Computed values

When NiAs-type MoN in P63/mmc (at 7.5 GPa) is calculated with GGA-PBE (remark: without LO-TO splitting), the highest optical phonon frequency at Γ is 631 cm-1.